DFT results

Experimentally, RbI (Fm-3m) has a formation enthalpy of -334 kJ/mol (cubic, 298 K). When rock-salt rubidium iodide is calculated with PET-OMAD-S (machine-learned potential), the formation energy is -1.60 eV per atom.

When GeGa₂Sb₂S₇ (#156) is calculated with rVV10, the formation energy is -0.45 eV per atom.